Calculated properties

crystal  symmetry  case  theory  remark  result  measured
sodium silver phosphide (Na2AgP)  Cmcm  -  DFT (PBEsol)  -  hole effective mass m_h* harmonically averaged over directions 0.472 m0; G_VRH 18.00 GPa; VRH Young's modulus 46.00 GPa; Voigt-Reuss-Hill Poisson ratio ν_VRH 0.278; isotropic aggregate V_P 4.020 km/s  -
SrPbHf2O6  Imm2  -1% uniaxial strain along [001]  MACE-MPA-0 (machine-learned potential)  -  average volume per atom 14 Å³/atom  -
MgCoNi2C  P4/mmm  -  MVS  -  electronic density of states near the Fermi level (within about 0.2 eV) 0.701 states/eV per atom  -
cadmium tin zinc telluride (CdSnZn2Te4)  I-4  ε_[001] = -0.75%, uniaxial  GW (G0W0@HSE06)  -  computed band gap 1.2 eV  -
Ag2CdGeTe2Se2  C2  under biaxial strain of -0.75% in the (100) plane  HSE06 hybrid DFT  -  average volume per atom 29 Å³/atom  -
intermetallic MgLaCoAl2  P4/mmm  -  PBEsol+SOC  -  electronic density of states near the Fermi level (within about 0.2 eV) 0.327 states/eV per atom  -
K2NaAs  F-43m  -  DFT (PBEsol)  -  hole effective mass m_h* harmonically averaged over directions 0.278 m0; G_VRH 7.62 GPa; VRH Young's modulus 20.14 GPa; stiffness matrix element C11 27.19 GPa; stiffness matrix element C12 14.59 GPa  -
BaSr  P-6m2  -  DFT (PBEsol)  -  average volume per atom 55 Å³/atom  -
cesium rubidium mercury oxide (CsRbHgO2)  I4mm  -  AM05  -  electron effective mass 0.76 m0  -
B2 MnPd  Pm-3m  +3.6% shear deformation between [110] and [001]  DFT (PBEsol)  not the ground state  electronic density of states near the Fermi level (within about 0.2 eV) 0.587 states/eV per atom; spin polarisation in the vicinity of the Fermi level -54.78 %; max. atomic spin moment m_s 3.934 Bohr magnetons; strain energy per atom 5.580 meV atom⁻¹; tangential stress 3.395 GPa  unstrained MnPd (P4/mmm): ordered moment 4.4 μB (for Mn, neutron diffraction)
magnesium zinc cadmium telluride (MgZnCd2Te4)  Cm  -  r2SCAN meta-GGA  -  average bond length from Te to its 4 closest atoms 2.783 Å  -
SrCdZn2In  Imm2  -  HSE06 hybrid DFT  -  ΔH_f -0.3 eV atom⁻¹  -
intermetallic LiTiRhPb  F-43m  ε_[001] = +0.5%, uniaxial  r2SCAN meta-GGA  -  average volume per atom 16 Å³/atom  -
Sn2CdS2Se  P3m1  -  PET-MAD-S 1.6 (machine-learned potential)  -  bulk modulus B 55 GPa  -
intermetallic LaInGa  P3m1  -  PET-MAD-S 1.6 (machine-learned potential)  -  G_VRH 34.51 GPa; VRH Young's modulus 88.11 GPa; stiffness matrix element C11 122.5 GPa; stiffness matrix element C12 32.54 GPa; stiffness matrix element C13 52.57 GPa; stiffness matrix element C33 77.56 GPa  -
intermetallic SrNi2Cu3  P6/mmm  in the SrNi2Zn3 lattice  MS0  -  spin polarisation in the vicinity of the Fermi level -39.48 %; max. atomic spin moment m_s 0.271 Bohr magnetons  -